First-principles data

Crystal & System & Functional & Remark & Minimum bond distance r_min(Ni–Ni) [Å] & Ni-Ni bond length (max) [Å] & min. Ni-C bond length (C in adsorbate) [Å] & Longest Ni–C bond length to the adsorbate [Å] & Nickel–molybdenum bond distance to the adsorbate [Å] \\
\hline
Ni(111) (clean surface) & surface Ni atom (bonded to 9 Ni, and to 2 C and Mo of the adsorbate; 0.1 Å above the adsorbate-free surface's top heavy atom) beside reacted Mo(CO)6 (split into C5MoO5 (on Ni) and CO (on Ni)), coverage 1.20 per nm² & r2SCAN+rVV10 & other products may be lower & 2.42 & 2.58 & 2.08 & 2.38 & 2.60 \\